Calculated properties

Q: What does LC-ωPBE-D3(BJ)/SMD//B3LYP-D4 with no outer waters and a literature proton hydration energy give for the reaction [Mn(C3H4N2)(H2O)5]²⁺ ⇌ [Mn(C3H4N2)(OH)(H2O)4]⁺ + H⁺ in aqueous solution (ligand, in any protonation state: imidazole) (remark: the same calculation in ωB97M-V/SMD missed its lab check; the method's mean absolute error on like measurements is 4.1 log units)?
A: The acid ionization constant (pK_a) at 25 °C is 13.1.